First-principles data

TPSS predicts that Sc2In2Ga3N7 (space group Cm) (remark: doubtful) has a hole conductivity effective mass (directional harmonic mean) of 0.703 m_0.

r²SCAN gives the Co_{Ga} defect in TlSe-type GaInTe2 (1 out of 8) a lattice parameter along the a axis of 8.404 Å, a c lattice constant of 6.831 Å, a mean dopant-site bond length (CN = 4) of 2.620 Å and a change in cell volume per atom of -2.602 %.

BEEF-vdW gives InGaP2 (space group P4/mmm) an electronic density of states near the Fermi level (within about 0.4 eV) of 0.493 states/eV per atom and an energy relative to the composition-weighted average of InP and GaP in their Fm-3m forms of 46.69 meV atom⁻¹.

HSE06 gives Ag3Ba2MgSn4 (space group C222) an electronic density of states near the Fermi level (within about 0.4 eV) of 0.362 states/eV per atom.

GGA-PBEsol predicts that Al2OY6 (space group Fm-3m) has an electronic density of states near the Fermi level (within about 0.2 eV) of 0.771 states/eV per atom.

HSE12s gives a MoV4(0001) slab (space group R-3m) (17.4 Å thick) an electronic density of states near the Fermi level (within about 0.2 eV) of 1.151 states/eV per atom.

ωB97X gives the Al_{Ge} defect in Cu2GeK2S4 (space group P2/c) (1 out of 4) (remark: doubtful) a calculated maximum bandgap in the neighbourhood of the Fermi energy of 4.724 eV. In experiments on undoped Cu2GeK2S4 (monoclinic), the band gap is 2.3 eV (single crystal).

OFR2 predicts that the Ti_{W}× defect in Si3TiWZr3 (space group P-6c2) (periodic cell with 32 atoms) has an electronic density of states near the Fermi level (within about 0.4 eV) of 0.576 states/eV per atom.

r2SCAN-L gives a slab cut parallel to the (010) plane of MgSc3Zn (~10 Å slab cut parallel to {001} of the tetragonal parent structure, with Lu occupying the outermost Sc sites) an electronic density of states near the Fermi level (within about 0.2 eV) of 0.917 states/eV per atom.

r2SCAN+rVV10 predicts that a CoNi4Pt2(11-20) slab (space group R3m) (3.9 Å thick) has a calculated electronic band gap of 0.00 eV.

GGA-PBEsol predicts that the Mg_{i}× defect in Ag3Ga3Mg (space group R-3) (vs. pure elements, 28 atoms/cell) has an E_f of -0.82 eV.

HSE06 predicts that the Vac_{O}× defect (4-fold site) in LiO2 (space group P21/c) (24-atom simulation cell, O-rich chemical potentials) (remark: doubtful: it includes the strain energy of another functional's geometry) has an E_f of 0.41 eV.

GGA-PBEsol gives the Pd_{V}× defect (next to 8 Pd and 4 V) in Pd7V5 (space group C2/m) (periodic cell with 36 atoms) an electronic density of states near the Fermi level (within about 0.4 eV) of 0.971 states/eV per atom, a spin polarisation in the vicinity of the Fermi level of 0.68 %, a net spin magnetic moment per cell of 0.931 μB and a largest local magnetic moment (spin contribution) of 0.310 μB.

r2SCAN+SOC predicts that the Te_{As}× defect in AsLa2Te (space group P4/mmm) (periodic cell with 32 atoms) (remark: doubtful) has an electronic density of states near the Fermi level (within about 0.4 eV) of 0.497 states/eV per atom.

r²SCAN predicts that a Nowotny–Juza AsLiZn(110) slab (16.6 Å thick) has an EA of 2.86 eV.

GGA-PBEsol predicts that the (110) surface of CaLaInGa (space group F-43m) (8.0 Å film) has a surface energy γ of 0.80 J/m2.

LDA predicts that an Ag3O4(010) slab (space group P21/c) (13.8 Å thick) has an electronic density of states near the Fermi level (within about 0.2 eV) of 0.563 states/eV per atom.

r²SCAN gives Pt substituting for Cu in CuF3 (space group Im-3) (1 in 8) an electronic density of states near the Fermi level (within about 0.4 eV) of 0.427 states/eV per atom.

LDA predicts that the (010) surface of MnAlB (space group C2/m) (7.3 Å film) has an electronic density of states near the Fermi level (within about 0.2 eV) of 0.574 states/eV per atom, a spin polarisation in the vicinity of the Fermi level of -34.99 % and a largest local magnetic moment (spin contribution) of 2.748 μB.

GGA-PBEsol predicts that the Cs_{i}× defect in Cs2PdSeTe (space group Imm2) (vs. pure elements, 35 atoms/cell) has an E_f of 1.21 eV.

GGA-PBEsol predicts that Bi2O9Si3 (space group P63/m) has a formation enthalpy of -2.32 eV atom⁻¹.

GGA-PBEsol predicts that the Pb_{Ga} defect (site 1 of 3) in Ga4Ni3RhY2 (space group C222) (1 out of 12) has a substitution energy E_sub of 1.30 eV.

BEEF-vdW gives the Mn_{Co} defect in Al5CoFe4 (space group P4/mmm) (1 out of 4) (remark: doubtful: it includes the strain energy of another functional's geometry) a substitution energy E_sub of 0.74 eV.

GGA-PBEsol predicts that the Ni_{Ir}× defect (next to 4 Ir and 8 Ni) in Ir3Ni4 (space group I4/mmm) (periodic cell with 35 atoms) has a mean outward displacement of first-shell atoms from the defect site of -0.025 Å and a maximum host-atom displacement of 0.030 Å.